crystal	symmetry	method	result
hexagonal Ga$_{3}$InZn$_{3}$	P6$_{3}$/mmc, No. 194	r2SCAN	density of states at the Fermi level 0.35 per eV per atom
HfPd2Cu	P4/mmm	r2SCAN	NN Pd–Pd separation 2.67 Å; Pd–Cu nearest-neighbor distance 2.72 Å; Hf–Pd nearest-neighbor distance 2.78 Å
Zr2CoBi	P21/m	r2SCAN	Zr–Co nearest-neighbor distance 2.60 Å; Co–Bi nearest-neighbor distance 2.74 Å
monoclinic AuAg$_{2}$IrBa$_{6}$	P2$_{1}$/c, No. 14	r2SCAN	zz component of the Ag electric-field-gradient tensor in its principal axis system 2.81 ×10²¹ V/m²; Ag quadrupolar asymmetry parameter η$_{Q}$ 0.99
Y2Co4GaGe3	P-4m2	r2SCAN	C11 172 GPa; C12 75.5 GPa; C13 95.2 GPa; C33 161 GPa; C44 64.1 GPa; C66 49.4 GPa
tetragonal Al$_{4}$Cu$_{3}$PdY$_{2}$	P$\bar{4}$m2, No. 115	r2SCAN	density of states at the Fermi level 0.47 per eV per atom
tetragonal Rh$_{4}$NiSr$_{2}$As$_{3}$	P$\bar{4}$m2, No. 115	r2SCAN	density of states at the Fermi level 0.55 per eV per atom
monoclinic Bi$_{4}$Al$_{2}$Ba$_{3}$	C2/c, No. 15	r2SCAN+rVV10	m$_{e}$* 0.33 m₀